Computed values

At the DFT (r2SCAN) level, dilithium oxide in P-31m shows a net magnetic moment μ of 0.0 μB per atom.
At the hybrid DFT (HSE06) level, the aluminum titanium oxide AlTi3O8 in Pmmn (remark: the magnetic order is undecided) shows a net magnetic moment μ of 0.1 μB per atom.
According to hybrid DFT (HSE06), H3KO4Ti in R-3 has a net magnetic moment μ of 0.0 μB per atom.
According to DFT (r2SCAN), Ag2Ba3O5Sc2Te2 in I4/mmm has a net magnetic moment μ of 0.0 μB per atom.
At the HSEsol level, the magnesium mercury zinc oxide Mg24HgZn7O32 in P4/mmm shows a net magnetic moment μ of 0.0 μB per atom.
At the DFT (r2SCAN) level, Gd7TiTa8O32 in C2 (remark: the magnetic order is undecided) shows a net magnetic moment μ of 0.1 μB per atom.
At the DFT (PBEsol) level, the calcium nickel silicide CaNiSi in Pnma shows a net magnetic moment μ of 0.0 μB per atom.
At the DFT (r2SCAN) level, the potassium lanthanum gold telluride KLa2AuTe6 in P4/nmm shows a net magnetic moment μ of 0.0 μB per atom.